TiIrO4 (Cmmm), (100) surface, 6.4 Å film / DFT (PBEsol) / density of states within about 0.2 eV of the Fermi level 0.500 states/eV per atom
orthorhombic MgSiN2 (Pna21), (010) surface, 9.7 Å film / LAK / electron affinity 2.33 eV
TiMoAl6 (C2/m, No. 12), point defect N_i[0], 24-atom cell / r2SCAN meta-GGA / density of states within about 0.4 eV of the Fermi level 0.314 states/eV per atom
barium disilicide (BaSi2), thin (11-20)-oriented layer, about 10 Å thick, with Y for the outermost Ba / rev-vdW-DF2 / theoretical band gap 0.00 eV
CoTc (P4/mmm) / rSCAN / resistivity times mean free path, ρλ (along c) 6.197 10⁻¹⁶ Ω m²
MoP (P-6m2), (11-20) surface, 9.6 Å film / DFT-LDA / work function 4.78 eV
Sn5C3 (P-43m, No. 215) / optB86b-vdW / density of states within about 0.4 eV of the Fermi level 0.286 states/eV per atom
cubic silver oxide / DFT (PBEsol) / energy of formation -0.04 eV/atom; vs experiment: formation enthalpy = -31.05 kJ/mol, or -0.1073 eV/atom (298.15 K)
TiNiGe2 (Pmn2_1, No. 31) / DFT (PBE) (remark: doubtful: it includes the strain energy of another functional's geometry) / energy of formation -0.31 eV/atom
ordered Cd0.6Hg0.4Se0.4Te0.6 (R3m, No. 160) / PET-OMat-S (machine-learned potential) / bulk modulus 37 GPa
Ti3Sn (Pm-3m, No. 221), point defect V_Sn[0], 32-atom cell / DFT (PBE) / density of states within about 0.4 eV of the Fermi level 1.391 states/eV per atom
disilicon dinitride oxide (Si2N2O) (Cmc2_1, No. 36), point defect Cu_i[0], 30-atom cell / DFT (PBEsol) / largest shift of a host atom 0.168 Å
PbTi3O8 (Cmmm, No. 65), point defect V_Ti[0] (site 1 of 2), 24-atom cell / DFT (PBEsol) / mean outward shift of the defect site's first shell of neighbours 0.226 Å / largest shift of a host atom 0.372 Å
(110) diamond-cubic germanium surface, 10.0 Å film, hydrogen-capped / DFT (PBEsol) / distance between the film's outermost nuclei other than H 7.951 Å / shortest distance between two atoms other than H 2.441 Å
NbW2MoSe8 (P-6m2, No. 187), point defect Mo_W[0], 36-atom cell, from the pure elements / optB88-vdW (remark: doubtful: it includes the strain energy of another functional's geometry) / defect formation energy -0.41 eV
(100) ordered Ge0.5Si0.5O2 surface (Cmmm, No. 65), 12.3 Å film / PBE0@PBE / electron affinity 4.13 eV
Ge2SiC (P3m1, No. 156), point defect V_Ge[0] (next to 3 Ge and 1 Si), 32-atom cell / PBE+D3(BJ) / density of states within about 0.4 eV of the Fermi level 0.153 states/eV per atom
PtPd5Si3 (Amm2, No. 38), point defect Si_Pd[0] (site 2 of 3), 36-atom cell, from the pure elements / MACE-MPA-0 (machine-learned potential) / defect formation energy 2.26 eV
(11-20) ScAlSb2 surface (R3m, No. 160), 4.5 Å film / DFT (PBE) / mean distance to the nearest neighbour 2.687 Å / distance between the film's outermost nuclei 2.320 Å / shortest distance between two atoms 2.623 Å
GaAl2Sb3 (P3m1), Hg substituting for Al (site 1 of 4), 6.25% Hg / r2SCAN meta-GGA / lattice constant a 4.347 Å / lattice constant c 21.61 Å / mean distance from the doped site to its 4 nearest neighbours 2.779 Å / change in volume per atom 0.487 %
(0001) hcp ruthenium surface (P6_3/mmc, No. 194), 12.9 Å film / PBEsol+SOC / work function 5.14 eV; vs experiment: work function = 5.4 eV (hcp, single crystal, (0001) face)
Sr2ZnN2 (I4/mmm), Bi substituting for Sr, 1 in 10 / HSE06 hybrid DFT / theoretical gap between filled and empty levels 0.752 eV / net spin moment of the cell 1 μB / largest spin moment on one atom 0.275 μB
TaW2MoS8 (P-6m2, No. 187) / GFN1-xTB (tight binding) / density of states within about 0.4 eV of the Fermi level 0.237 states/eV per atom
Ti2NbN3 (Immm) / PET-OMat-S (machine-learned potential) / volume 10.1 Å³/atom